We ran HSE06 hybrid DFT on triclinic C26H18N8O6 in No. 2 and found that its computed smallest valence-to-conduction band separation at the same k-point is 1.76 eV and its computed SOC-corrected band gap is 1.74 eV. When rhombohedral Cd4ZnTe5 in No. 160 is calculated with GW (G₀W₀@r2SCAN), the computed E_gap is 1.78 eV. Experiment gives Cd0.8Zn0.2Te (alloy, F-43m) an optical gap of 1.57 eV (300 K, transmission cut-on energy, optical transmission).